Calculated properties

| Crystal | Symmetry | Case | Functional | Remark | V/N [Å³ per atom] |
|---|---|---|---|---|---|
| zirconium titanium oxide (Zr₃TiO₈) | P4̄3m | - | r2SCAN | - | 10.9 |
| ScOI | C2/m | - | rVV10 | - | 22.7 |
| strontium platinum oxide (Sr₂PtO₄) | Imma | - | r2SCAN | - | 16.0 |
| Gd₆As₂PSb₃ | C2/m | - | PBEsol | - | 26.4 |
| WSbO₄ | Pnc2 | - | PET-OMAD-S (machine-learned potential) | doubtful: it relaxed to a cell whose proportions differ from the given one's by over 8% | 13.0 |
| Mg2BiSbO6 | R-3 | - | r2SCAN+D3(BJ) | - | 13.0 |
| Sr₄Sb₂O | I4mm | -2% uniaxial strain along [001] | PBEsol | - | 29.4 |
| barium phosphide (BaP₄) | P2₁/c | - | PET-OMAD-S (machine-learned potential) | doubtful: it relaxed to a cell whose proportions differ from the given one's by over 8% | 26.5 |
| titanium orthosilicate | I4̄ | - | LDA+U | - | 20.6 |
| rubidium potassium sodium fluoride (Rb₂KNa₃F₆) | C2 | - | r2SCAN | - | 17.3 |
| cesium zinc phosphide (Cs₄ZnP₂) | R3̄m | - | PBEsol | - | 40.9 |
| potassium lithium vanadium oxide (KLi₂VO₄) | I4̄2m | - | HSE06 | - | 12.6 |